Computed values

When the (001) surface of ZnTiN2 (space group No. 115) is calculated with r2SCAN, the surface energy is 1.86 J/m².